Computed values

| Compound | Functional | Fe-I distance to the leaving ligand in the reactant [Å] | Total Wiberg-Mayer bond order to the leaving ligand | Relaxed force constant of the bond that breaks [N/m] | Bader charge on the leaving ligand in the reactant [e] | Electronic dissociation energy to unrelaxed fragments [kJ/mol] |
|---|---|---|---|---|---|---|
| gas-phase reaction FeI2 → FeI + I | PBE0-D3(BJ) | 2.472 | 0.71 | 168 | -0.52 | 366 |